formula  space group  case  theory  surface energy σ [J/m2]
tetragonal Ru₂WTa₃ (1 0 1)  P4/mmm  6.0 Å thick  r²SCAN  3.32